Relaxed structures from a DFT study of Ru(CH3C(O)CHC(CH2)O)(acac) adsorbed on Al/Ru-terminated RuAl(110)

They can include metastable forms and reference structures, such as a clean host or a free molecule. Learned potentials proposed many of the starting structures, and made any amorphous part.

A slab (Al56C10H13O4Ru57), relaxed in rev-vdW-DF2 with the first 56 atoms held:
140
Lattice="14.6617 0 0 -4.8872 12.0953 0 0 0 25" pbc="T T F"
Al 3.665 0 6
Al 10.996 0 6
Ru 1.222 0.864 6
Ru 8.553 0.864 6
Al 6.109 1.728 6
Al 13.44 1.728 6
Ru 3.665 2.592 6
Ru 10.996 2.592 6
Al 1.222 3.456 6
Al 8.553 3.456 6
Ru -1.222 4.32 6
Ru 6.109 4.32 6
Al 3.665 5.184 6
Al 10.996 5.184 6
Ru 1.222 6.048 6
Ru 8.553 6.048 6
Al -1.222 6.912 6
Al 6.109 6.912 6
Ru 3.665 7.776 6
Ru 10.996 7.776 6
Al 1.222 8.639 6
Al 8.553 8.639 6
Ru -1.222 9.503 6
Ru 6.109 9.503 6
Al -3.665 10.367 6
Al 3.665 10.367 6
Ru 1.222 11.231 6
Ru 8.553 11.231 6
Al 0 0 8.116
Al 7.331 0 8.116
Ru 4.887 0.864 8.116
Ru 12.218 0.864 8.116
Al 2.444 1.728 8.116
Al 9.774 1.728 8.116
Ru 0 2.592 8.116
Ru 7.331 2.592 8.116
Al 4.887 3.456 8.116
Al 12.218 3.456 8.116
Ru 2.444 4.32 8.116
Ru 9.774 4.32 8.116
Al 0 5.184 8.116
Al 7.331 5.184 8.116
Ru -2.444 6.048 8.116
Ru 4.887 6.048 8.116
Al 2.444 6.912 8.116
Al 9.774 6.912 8.116
Ru 0 7.776 8.116
Ru 7.331 7.776 8.116
Al -2.444 8.639 8.116
Al 4.887 8.639 8.116
Ru 2.444 9.503 8.116
Ru 9.774 9.503 8.116
Al 0 10.367 8.116
Al 7.331 10.367 8.116
Ru -2.444 11.231 8.116
Ru 4.887 11.231 8.116
Al 3.654 0.001 10.195
Ru 1.219 0.887 10.203
Ru 8.565 0.86 10.243
Al 6.103 1.719 10.203
Al 13.418 1.703 10.237
Ru 3.665 2.594 10.203
Ru 10.995 2.589 10.249
Al 1.226 3.469 10.209
Al 8.575 3.471 10.236
Ru -1.229 4.316 10.232
Ru 6.112 4.302 10.206
Al 3.671 5.182 10.203
Ru 8.557 6.033 10.211
Ru 1.232 6.064 10.193
Al -1.23 6.91 10.201
Al 6.106 6.9 10.207
Ru 3.664 7.771 10.202
Ru 11.013 7.789 10.204
Al 1.235 8.649 10.214
Al 8.548 8.637 10.178
Ru -1.216 9.5 10.208
Ru 6.086 9.505 10.211
Al -3.655 10.384 10.203
Al 3.66 10.366 10.208
Ru 1.204 11.224 10.191
Ru 8.552 11.237 10.21
Al 10.999 5.193 10.295
Al 6.108 12.09 10.297
Al 7.261 0.024 12.244
Al 9.764 6.915 12.238
Al 7.33 10.342 12.228
Ru 4.85 0.843 12.294
Al 9.748 1.696 12.342
Al 2.441 1.752 12.337
Ru 0.036 2.55 12.281
Ru 7.286 2.625 12.277
Al 4.865 3.438 12.344
Al 12.253 3.484 12.299
Ru 2.446 4.349 12.301
Al 0.016 5.2 12.263
Al 7.293 5.217 12.309
Ru 4.869 6.02 12.304
Al 2.436 6.935 12.345
Ru 0.006 7.774 12.269
Ru 7.338 7.799 12.281
Al 4.897 8.567 12.319
Al -2.426 8.679 12.345
Ru 2.475 9.503 12.31
Ru 9.78 9.462 12.269
Al 0.028 10.341 12.339
Ru -2.406 11.246 12.303
Al -4.822 12.045 12.287
Ru 12.323 0.798 12.527
Ru 9.712 4.344 12.535
Ru -2.423 6.125 12.477
Ru 4.815 11.146 12.552
O 12.755 3.706 14.187
Ru 11.041 2.566 14.314
C -1.885 5.085 14.42
C 3.4 11.35 14.378
C 9.502 0.02 14.5
O 9.391 1.363 14.5
C 10.165 5.385 14.53
C 11.566 5.839 14.545
H 2.494 11.953 14.545
O 12.371 1.118 14.647
C 5.84 11.363 14.559
C 7.208 11.893 14.559
O 9.791 4.088 14.665
H 0.228 5.027 14.936
H 9.305 7.358 14.91
H 8.245 10.001 14.875
H 3.338 10.369 14.86
H 5.757 10.365 15
H 8.158 5.995 15.076
H 11.691 6.794 15.067
H 9.253 11.462 15.103
C 9.197 6.312 15.239
C 8.249 11.04 15.247
C -0.715 5.463 15.303
H -0.596 6.554 15.361
H -0.89 5.057 16.315
H 9.414 6.269 16.321
H 8.027 11.017 16.33

A slab (Al56C10H13O4Ru57), relaxed in rev-vdW-DF2 with the first 56 atoms held:
140
Lattice="14.6617 0 0 -4.8872 12.0953 0 0 0 25" pbc="T T F"
Al 3.665 0 6
Al 10.996 0 6
Ru 1.222 0.864 6
Ru 8.553 0.864 6
Al 6.109 1.728 6
Al 13.44 1.728 6
Ru 3.665 2.592 6
Ru 10.996 2.592 6
Al 1.222 3.456 6
Al 8.553 3.456 6
Ru -1.222 4.32 6
Ru 6.109 4.32 6
Al 3.665 5.184 6
Al 10.996 5.184 6
Ru 1.222 6.048 6
Ru 8.553 6.048 6
Al -1.222 6.912 6
Al 6.109 6.912 6
Ru 3.665 7.776 6
Ru 10.996 7.776 6
Al 1.222 8.639 6
Al 8.553 8.639 6
Ru -1.222 9.503 6
Ru 6.109 9.503 6
Al -3.665 10.367 6
Al 3.665 10.367 6
Ru 1.222 11.231 6
Ru 8.553 11.231 6
Al 0 0 8.116
Al 7.331 0 8.116
Ru 4.887 0.864 8.116
Ru 12.218 0.864 8.116
Al 2.444 1.728 8.116
Al 9.774 1.728 8.116
Ru 0 2.592 8.116
Ru 7.331 2.592 8.116
Al 4.887 3.456 8.116
Al 12.218 3.456 8.116
Ru 2.444 4.32 8.116
Ru 9.774 4.32 8.116
Al 0 5.184 8.116
Al 7.331 5.184 8.116
Ru -2.444 6.048 8.116
Ru 4.887 6.048 8.116
Al 2.444 6.912 8.116
Al 9.774 6.912 8.116
Ru 0 7.776 8.116
Ru 7.331 7.776 8.116
Al -2.444 8.639 8.116
Al 4.887 8.639 8.116
Ru 2.444 9.503 8.116
Ru 9.774 9.503 8.116
Al 0 10.367 8.116
Al 7.331 10.367 8.116
Ru -2.444 11.231 8.116
Ru 4.887 11.231 8.116
Al 3.656 -0.001 10.197
Ru 1.22 0.881 10.212
Ru 8.554 0.857 10.231
Al 6.101 1.72 10.202
Al 13.429 1.721 10.208
Ru 3.664 2.595 10.203
Ru 10.99 2.598 10.239
Al 1.226 3.466 10.201
Al 8.569 3.468 10.232
Ru -1.227 4.317 10.231
Ru 6.112 4.304 10.208
Al 3.67 5.184 10.204
Ru 8.559 6.03 10.216
Ru 1.229 6.061 10.195
Al -1.232 6.908 10.206
Al 6.107 6.899 10.209
Ru 3.664 7.773 10.206
Ru 11.016 7.78 10.209
Al 1.234 8.647 10.216
Al 8.559 8.637 10.183
Ru -1.218 9.5 10.211
Ru 6.097 9.502 10.216
Al -3.664 10.374 10.21
Al 3.667 10.365 10.229
Ru 1.208 11.221 10.197
Ru 8.555 11.243 10.198
Al 11.003 5.193 10.298
Al 6.099 12.088 10.277
Al 7.273 0.018 12.243
Al 9.769 6.909 12.244
Al 7.329 10.368 12.237
Ru 4.859 0.847 12.293
Al 2.455 1.739 12.341
Al 9.747 1.683 12.306
Ru 0.051 2.539 12.277
Ru 7.285 2.622 12.279
Al 4.863 3.444 12.344
Al 12.261 3.477 12.302
Ru 2.438 4.337 12.298
Al 0.012 5.198 12.268
Al 7.302 5.223 12.313
Ru 4.87 6.021 12.307
Al 2.434 6.922 12.344
Ru -0.001 7.775 12.272
Ru 7.341 7.804 12.283
Al 4.895 8.577 12.324
Al -2.446 8.671 12.348
Ru 2.462 9.482 12.326
Ru 9.752 9.477 12.298
Al 0.017 10.346 12.339
Ru -2.416 11.241 12.3
Al -4.847 12.038 12.302
Ru 12.297 0.877 12.362
Ru 9.72 4.313 12.532
Ru -2.422 6.103 12.495
Ru 4.825 11.162 12.555
O 12.756 3.616 14.171
Ru 11.039 2.439 14.319
C 3.33 11.341 14.301
C -1.869 4.997 14.42
C 10.196 5.312 14.54
H 2.455 11.994 14.465
C 4.57 12.053 14.535
O 12.315 0.886 14.578
O 9.395 1.295 14.633
C 11.595 5.764 14.559
O 9.822 4.016 14.652
H 8.737 10.465 14.709
H 3.186 10.36 14.774
C 5.75 11.266 14.818
H 0.248 4.916 14.919
H 9.33 7.279 14.942
C 7.057 11.774 14.98
H 8.186 5.913 15.089
H 11.727 6.71 15.096
H 5.585 10.258 15.203
C -0.69 5.351 15.3
C 9.224 6.229 15.258
H -0.565 6.439 15.381
C 8.148 10.932 15.542
H 8.852 11.549 16.116
H 7.757 10.116 16.162
H -0.861 4.925 16.306
H 9.438 6.172 16.34

A slab (Al56C10H13O4Ru57), relaxed in rev-vdW-DF2 with the first 56 atoms held:
140
Lattice="14.6617 0 0 -4.8872 12.0953 0 0 0 25" pbc="T T F"
Al 3.665 0 6
Al 10.996 0 6
Ru 1.222 0.864 6
Ru 8.553 0.864 6
Al 6.109 1.728 6
Al 13.44 1.728 6
Ru 3.665 2.592 6
Ru 10.996 2.592 6
Al 1.222 3.456 6
Al 8.553 3.456 6
Ru -1.222 4.32 6
Ru 6.109 4.32 6
Al 3.665 5.184 6
Al 10.996 5.184 6
Ru 1.222 6.048 6
Ru 8.553 6.048 6
Al -1.222 6.912 6
Al 6.109 6.912 6
Ru 3.665 7.776 6
Ru 10.996 7.776 6
Al 1.222 8.639 6
Al 8.553 8.639 6
Ru -1.222 9.503 6
Ru 6.109 9.503 6
Al -3.665 10.367 6
Al 3.665 10.367 6
Ru 1.222 11.231 6
Ru 8.553 11.231 6
Al 0 0 8.116
Al 7.331 0 8.116
Ru 4.887 0.864 8.116
Ru 12.218 0.864 8.116
Al 2.444 1.728 8.116
Al 9.774 1.728 8.116
Ru 0 2.592 8.116
Ru 7.331 2.592 8.116
Al 4.887 3.456 8.116
Al 12.218 3.456 8.116
Ru 2.444 4.32 8.116
Ru 9.774 4.32 8.116
Al 0 5.184 8.116
Al 7.331 5.184 8.116
Ru -2.444 6.048 8.116
Ru 4.887 6.048 8.116
Al 2.444 6.912 8.116
Al 9.774 6.912 8.116
Ru 0 7.776 8.116
Ru 7.331 7.776 8.116
Al -2.444 8.639 8.116
Al 4.887 8.639 8.116
Ru 2.444 9.503 8.116
Ru 9.774 9.503 8.116
Al 0 10.367 8.116
Al 7.331 10.367 8.116
Ru -2.444 11.231 8.116
Ru 4.887 11.231 8.116
Ru 1.234 0.857 10.209
Ru 8.57 0.877 10.191
Al 6.122 1.738 10.194
Al 13.442 1.728 10.191
Ru 3.674 2.587 10.219
Ru 10.997 2.588 10.207
Al 1.218 3.45 10.198
Al 8.556 3.464 10.201
Ru -1.238 4.318 10.195
Ru 6.109 4.325 10.204
Al 3.666 5.189 10.196
Al 10.981 5.179 10.212
Ru 1.216 6.047 10.213
Ru 8.536 6.051 10.197
Al -1.199 6.915 10.233
Al 6.101 6.918 10.214
Ru 3.662 7.803 10.22
Ru 10.981 7.773 10.203
Al 8.56 8.657 10.233
Ru -1.202 9.496 10.232
Ru 6.11 9.503 10.202
Al 3.661 10.372 10.213
Ru 8.553 11.222 10.203
Al -1.241 12.078 10.216
Al 6.111 12.089 10.206
Al 1.228 8.642 10.307
Al -3.667 10.364 10.278
Ru 1.215 11.228 10.257
Al 14.627 0.015 12.24
Al 7.341 0.077 12.246
Al 2.468 6.897 12.234
Al -2.49 8.602 12.218
Ru 4.85 0.931 12.262
Ru 12.206 0.879 12.286
Al 2.397 1.713 12.336
Al 9.771 1.72 12.34
Ru -0.026 2.588 12.293
Ru 7.345 2.624 12.296
Al 12.189 3.451 12.347
Ru 2.472 4.285 12.284
Ru 9.744 4.312 12.304
Al 0.014 5.126 12.278
Al 7.328 5.212 12.346
Ru 4.88 6.037 12.305
Ru 12.223 6.003 12.281
Al 9.77 6.901 12.288
Ru 7.341 7.768 12.296
Al 4.93 8.616 12.328
Al -0.021 10.391 12.349
Al 7.32 10.377 12.314
Ru 4.903 11.221 12.292
Al 4.915 3.476 12.35
Ru -2.456 11.223 12.425
Ru 0.008 7.643 12.54
Ru 9.736 9.554 12.542
Ru 2.518 9.56 12.577
O 0.226 10.528 14.286
Ru -1.484 9.275 14.357
C 1.508 10.054 14.427
C 2.574 11.013 14.373
C -4.172 10.629 14.53
O -2.802 10.822 14.488
H 2.242 12.057 14.488
C 1 7.53 14.574
C 1.894 8.685 14.58
O -0.338 7.647 14.656
H 0.381 0.683 14.781
C 9.87 9.347 14.767
H 2.516 5.99 14.879
H 3.503 10.811 14.915
O -2.864 7.953 14.999
H 0.826 5.439 15.085
C 10.536 8.135 15.105
H 2.851 8.512 15.081
H 8.837 9.401 15.12
H 8.73 11.761 15.143
C 1.516 6.279 15.246
C 9.826 11.815 15.207
H 10.123 6.041 15.346
H 8.687 7.098 15.542
C 9.765 7.008 15.731
H 1.592 6.468 16.332
H -4.536 11.805 16.27
H 9.943 7.02 16.82

A slab (Al56C10H13O4Ru57), relaxed in rev-vdW-DF2 with the first 56 atoms held:
140
Lattice="14.6617 0 0 -4.8872 12.0953 0 0 0 25" pbc="T T F"
Al 3.665 0 6
Al 10.996 0 6
Ru 1.222 0.864 6
Ru 8.553 0.864 6
Al 6.109 1.728 6
Al 13.44 1.728 6
Ru 3.665 2.592 6
Ru 10.996 2.592 6
Al 1.222 3.456 6
Al 8.553 3.456 6
Ru -1.222 4.32 6
Ru 6.109 4.32 6
Al 3.665 5.184 6
Al 10.996 5.184 6
Ru 1.222 6.048 6
Ru 8.553 6.048 6
Al -1.222 6.912 6
Al 6.109 6.912 6
Ru 3.665 7.776 6
Ru 10.996 7.776 6
Al 1.222 8.639 6
Al 8.553 8.639 6
Ru -1.222 9.503 6
Ru 6.109 9.503 6
Al -3.665 10.367 6
Al 3.665 10.367 6
Ru 1.222 11.231 6
Ru 8.553 11.231 6
Al 0 0 8.116
Al 7.331 0 8.116
Ru 4.887 0.864 8.116
Ru 12.218 0.864 8.116
Al 2.444 1.728 8.116
Al 9.774 1.728 8.116
Ru 0 2.592 8.116
Ru 7.331 2.592 8.116
Al 4.887 3.456 8.116
Al 12.218 3.456 8.116
Ru 2.444 4.32 8.116
Ru 9.774 4.32 8.116
Al 0 5.184 8.116
Al 7.331 5.184 8.116
Ru -2.444 6.048 8.116
Ru 4.887 6.048 8.116
Al 2.444 6.912 8.116
Al 9.774 6.912 8.116
Ru 0 7.776 8.116
Ru 7.331 7.776 8.116
Al -2.444 8.639 8.116
Al 4.887 8.639 8.116
Ru 2.444 9.503 8.116
Ru 9.774 9.503 8.116
Al 0 10.367 8.116
Al 7.331 10.367 8.116
Ru -2.444 11.231 8.116
Ru 4.887 11.231 8.116
Al 3.669 0.002 10.229
Ru 8.528 0.838 10.243
Ru 1.22 0.88 10.224
Al 6.095 1.715 10.192
Al 13.427 1.72 10.216
Ru 3.663 2.59 10.21
Ru 11.004 2.605 10.22
Al 1.23 3.469 10.182
Al 8.558 3.461 10.207
Ru -1.223 4.316 10.242
Ru 6.11 4.306 10.209
Al 3.668 5.183 10.214
Ru 8.556 6.034 10.203
Ru 1.229 6.062 10.195
Al -1.236 6.905 10.239
Al 6.108 6.906 10.197
Ru 3.661 7.774 10.207
Ru 11.013 7.783 10.216
Al 1.216 8.642 10.187
Al 8.554 8.642 10.19
Ru -1.226 9.498 10.21
Ru 6.102 9.504 10.211
Al -3.664 10.382 10.195
Al 3.683 10.363 10.236
Ru 1.225 11.226 10.233
Ru 8.554 11.252 10.207
Al 11.014 5.202 10.279
Al 6.105 12.089 10.257
Al 9.705 1.731 12.198
Al 9.746 6.947 12.242
Ru 4.939 0.913 12.323
Al 2.502 1.686 12.349
Ru 0.085 2.548 12.262
Ru 7.225 2.668 12.252
Al 12.282 3.44 12.318
Al 4.821 3.51 12.339
Ru 2.393 4.302 12.301
Al -0.012 5.237 12.262
Al 7.325 5.225 12.31
Ru 4.898 6.065 12.304
Al 2.461 6.858 12.344
Ru 0.049 7.812 12.293
Ru 7.316 7.787 12.287
Al 4.867 8.638 12.335
Ru 2.414 9.438 12.272
Ru 9.808 9.502 12.287
Al 7.386 10.336 12.254
Al -0.038 10.398 12.325
Ru -2.476 11.209 12.309
Al 9.746 12.078 12.334
Ru 12.184 0.853 12.396
Ru 9.74 4.313 12.358
Al -2.405 8.622 12.351
Al 2.456 12.025 12.407
Ru -2.446 6.065 12.549
Ru 4.977 11.179 12.504
O 12.666 3.516 14.213
Ru 10.781 2.578 14.267
O 11.593 0.727 14.446
C -1.753 4.884 14.425
O 8.876 1.869 14.541
O 9.882 4.391 14.527
C 5.958 11.656 14.544
C 7.07 0.363 14.572
C 8.484 0.622 14.633
C 4.528 11.613 14.642
C 11.854 5.808 14.73
H 0.373 4.512 14.751
C 10.458 5.561 14.765
H 6.431 1.206 14.856
H 8.547 6.563 14.926
H 7.76 10.492 14.93
H 1.86 11.492 14.972
H 4.124 10.689 15.066
C -0.468 5.059 15.21
H -2.498 6.732 15.225
H -0.191 6.119 15.298
H 6.235 9.641 15.306
C 6.738 10.617 15.323
C 9.543 6.568 15.399
H 9.957 7.585 15.354
H -0.62 4.63 16.217
H 6.825 10.962 16.369
H 9.407 6.281 16.457
